Calculated properties

Calculations on amorphous Al0.8Zr0.2O1.6 on Si with dielectric-dependent PBE0 (remark: a learned potential made the glass; this method failed its lab check) yield a computed gate dielectric bandgap of 6.919 eV.

With r2SCAN, we obtain for a substitutional Be impurity (Al or Ga site) at the Al<sub>0.5</sub>Ga<sub>0.5</sub>As/GaAs(001) interface (0.78×10¹⁴ atoms/cm²) an energy to transfer the dopant from the GaAs interior to the interface of 0.03 eV and an energy to transfer the dopant from the Al<sub>0.5</sub>Ga<sub>0.5</sub>As interior to the interface of -0.15 eV.

Calculations on I-42d CuBSe<sub>2</sub> (101) grown on Ia-3 Gd<sub>2</sub>O<sub>3</sub> (110) with r2SCAN+rVV10 with HSE06 band edges (remark: 4f levels left out) yield a barrier height for holes going from CuBSe<sub>2</sub> to Gd<sub>2</sub>O<sub>3</sub> of 2.44 eV and a barrier height for electrons going from Gd<sub>2</sub>O<sub>3</sub> to CuBSe<sub>2</sub> of -0.61 eV.

Calculations on C2/m NbSb<sub>2</sub> (10-1) covered by I4/mmm Pa (112) with r2SCAN+rVV10 yield an interface separation energy of 2.14 J/m2, a minimum interfacial distance of 2.71 Å and a contact potential across the interface of -1.35 eV.

With r2SCAN with HSE06 band edges, we obtain for Zr<sub>5</sub>Pb<sub>3</sub> on a 4H-SiC (0001) substrate (remark: this method failed its lab check) an electron injection barrier of 0.95 eV and a hole injection barrier of 2.19 eV.

Calculations on an Ir<sub>3</sub>Be electrode on a-HfO<sub>2</sub> with r2SCAN (remark: a learned potential made the glass) yield an electrode work function (WF) after interface cleavage of 4.570 eV and an ideal work of separation with unrelaxed surfaces of 2.740 J/m2.

Calculations on the GaP/AlP heterojunction, coherently strained to (001)-oriented In<sub>0.0625</sub>Al<sub>0.9375</sub>P with HSE06 with spin–orbit coupling yield a barrier height for electrons going from GaP to AlP of -0.505 eV, a barrier height for holes going from GaP to AlP of 0.637 eV, a computed energy gap of GaP of 2.072 eV and a computed energy gap of AlP of 2.204 eV. In the lab, the interface of AlP with GaP (zincblende) shows a valence band offset of 0.55 eV (GaP's edge is the higher).

With r2SCAN+rVV10, we obtain for Fm-3m Pt(100) on Fm-3m TbTe(100) an interface separation energy of 3.31 J/m2, a minimum interfacial distance of 2.65 Å and a contact potential across the interface of 2.52 eV.

Calculations on P2<sub>1</sub>3 ZrOS (100) covered by R-3m RbTmO<sub>2</sub> (0001) with r2SCAN+rVV10 yield an interface separation energy of 0.50 J/m2, a minimum interfacial distance of 2.70 Å and an interface dipole (ID) of -1.96 eV.

With r2SCAN with HSE06 band edges, we obtain for V on a CdSe (0001) substrate (remark: this method failed a lab check: a barrier's change between two contacts on one III–V crystal; this method failed a lab check: a barrier's change between two nitrides or other such compounds on Si or Ge) an electron injection barrier of -0.24 eV and a hole injection barrier of 1.65 eV.

With r2SCAN with hybrid band edges, we obtain for a-Si<sub>0.8</sub>Zr<sub>0.2</sub>O<sub>1.45</sub>N<sub>0.36</sub> on top of GaN (remark: a learned potential made the glass; this method failed a lab check: barrier for electrons) a barrier height for electrons going from GaN to Si<sub>0.8</sub>Zr<sub>0.2</sub>O<sub>1.45</sub>N<sub>0.36</sub> of 3.057 eV.

With r2SCAN+rVV10, we obtain for F-43m InSb (110) covered by P4/ncc Sr<sub>3</sub>SiO<sub>5</sub> (101) an interface separation energy of 0.71 J/m2, a minimum interfacial distance of 2.12 Å and an interface dipole (ID) of -1.56 eV.

With r2SCAN+rVV10, we obtain for Im-3m V (110) covered by Fd-3m LuIr<sub>2</sub> (110) an interface separation energy of 5.41 J/m2, a minimum interfacial distance of 2.33 Å and a contact potential across the interface of -0.17 eV.

Calculations on P-4m2 InGaP<sub>2</sub> (001) [zincblende (100)] grown on R-3m Ba<sub>2</sub>NF (10-14) with r2SCAN+rVV10 with HSE06 band edges yield a barrier height for holes going from InGaP<sub>2</sub> to Ba<sub>2</sub>NF of -0.43 eV and a barrier height for electrons going from Ba<sub>2</sub>NF to InGaP<sub>2</sub> of -0.49 eV.

Calculations on Sn_Si at the C54-TiSi<sub>2</sub>(010)/Si(001) interface (1.35×10¹⁴ atoms/cm²) with r2SCAN (remark: an idealized interface; this method failed its lab check) yield an electron injection barrier at the contact of 0.25 eV and a φ<sub>B</sub>,p of 0.53 eV.

Calculations on a-Sc<sub>0.9</sub>Sr<sub>0.1</sub>O<sub>1.45</sub> on top of GaN with r2SCAN with hybrid band edges (remark: a learned potential made the glass) yield a barrier height for holes going from GaN to Sc<sub>0.9</sub>Sr<sub>0.1</sub>O<sub>1.45</sub> of 1.023 eV.

Calculations on P-42<sub>1</sub>c Pd<sub>4</sub>Se (100) covered by Cmcm SrSn (010) with r2SCAN+rVV10 yield a minimum interfacial distance of 2.54 Å and a contact potential across the interface of -2.70 eV.

Calculations on Fd-3m LaPt2(100) on P-62m Pt2Ge(10-10) with r2SCAN+rVV10 yield an interface separation energy of 3.36 J/m2, a minimum interfacial distance of 2.36 Å and a contact potential across the interface of -2.63 eV.

With r2SCAN, we obtain for HfGe on an AlGaN<sub>2</sub> (000-1) substrate an interface energy of 0.85 J/m2.

Calculations on R-3m PtCoO<sub>2</sub> (01-12) covered by Fm-3m PtSn<sub>2</sub> (110) with r2SCAN+rVV10 yield an interface separation energy of 1.61 J/m2, a minimum interfacial distance of 2.14 Å and a contact potential across the interface of -0.41 eV.

With r2SCAN+rVV10, we obtain for Al (001) in contact with Si<sub>2</sub>N<sub>2</sub>O (110) a metal–substrate distance of 2.16 Å.

Calculations on P6<sub>3</sub>/mmc GaSe (0001) covered by I4/mcm Hf<sub>2</sub>Si (101) with r2SCAN+rVV10 (remark: this method failed a lab check: work of separation) yield an interface separation energy of 0.76 J/m2.

With HSE06 with spin–orbit coupling, we obtain for the Al<sub>0.75</sub>Ga<sub>0.25</sub>As<sub>0.3125</sub>Sb<sub>0.6875</sub>/InAs<sub>0.875</sub>Sb<sub>0.125</sub> heterojunction, coherently strained to (001)-oriented InP<sub>0.6875</sub>Sb<sub>0.3125</sub> a barrier height for electrons going from Al<sub>0.75</sub>Ga<sub>0.25</sub>As<sub>0.3125</sub>Sb<sub>0.6875</sub> to InAs<sub>0.875</sub>Sb<sub>0.125</sub> of -1.212 eV, a barrier height for holes going from Al<sub>0.75</sub>Ga<sub>0.25</sub>As<sub>0.3125</sub>Sb<sub>0.6875</sub> to InAs<sub>0.875</sub>Sb<sub>0.125</sub> of 0.042 eV, a computed energy gap of Al<sub>0.75</sub>Ga<sub>0.25</sub>As<sub>0.3125</sub>Sb<sub>0.6875</sub> of 1.306 eV and a computed energy gap of InAs<sub>0.875</sub>Sb<sub>0.125</sub> of 0.136 eV.

With r2SCAN+rVV10, we obtain for 1L-PtTeS/1L-Mo<sub>0.75</sub>W<sub>0.25</sub>Se<sub>2</sub> an E<sub>b</sub> of 16.53 meV/Å^2, a d<sub>int</sub> of 3.338 Å and an interfacial dipole shift of 0.229 eV.

With r2SCAN+rVV10 with HSE06 band edges, we obtain for P2/c InTaO<sub>4</sub> (010) grown on Ia-3 Sc<sub>2</sub>O<sub>3</sub> (100) a barrier height for holes going from InTaO<sub>4</sub> to Sc<sub>2</sub>O<sub>3</sub> of -0.20 eV and a barrier height for electrons going from Sc<sub>2</sub>O<sub>3</sub> to InTaO<sub>4</sub> of -0.52 eV.

With r2SCAN with HSE06 band edges, we obtain for Co on a GaN (0001) substrate (remark: this method failed its lab check) an electron injection barrier of 1.25 eV and a hole injection barrier of 1.90 eV.

Calculations on Ir3Ta on amorphous HfO2 with r2SCAN (remark: a learned potential made the glass) yield an electrode work function (WF) after interface cleavage of 4.593 eV and an ideal work of separation with unrelaxed surfaces of 2.477 J/m2.

Calculations on TiAl (101) in contact with WSi<sub>2</sub> (110) with r2SCAN+rVV10 yield a metal–substrate distance of 2.15 Å.

With r2SCAN+rVV10 with HSE06 band edges, we obtain for P2/c GdTaO4(001) on P212121 GeF2(100) (remark: 4f levels left out) a barrier height for holes going from GdTaO<sub>4</sub> to GeF<sub>2</sub> of -1.39 eV and a barrier height for electrons going from GeF<sub>2</sub> to GdTaO<sub>4</sub> of -0.93 eV.

Calculations on a crystalline Pt<sub>3</sub>Ti electrode on a-Al<sub>2</sub>O<sub>3</sub>, interfacial oxygen 7 nm⁻² with r2SCAN (remark: a learned potential made the glass) yield an electrode work function (WF) after interface cleavage of 5.715 eV and an ideal work of separation with unrelaxed surfaces of 2.967 J/m2.

Calculations on Pd (111) in contact with Ta<sub>2</sub>O<sub>5</sub> (110) with r2SCAN+rVV10 (remark: this method failed a lab check: a work of adhesion's change between two substrates) yield a work of interfacial separation per unit area of 1.23 J/m2, a W<sub>ad</sub> (capped at 2γ_metal) of 1.23 J/m2 and a contact angle (CA) of 110 °.

Calculations on R-3m Bi<sub>2</sub>Se<sub>3</sub> (0001) covered by I4/mmm MoSi<sub>2</sub> (101) with r2SCAN+rVV10 (remark: this method failed a lab check: work of separation) yield an interface separation energy of 0.73 J/m2.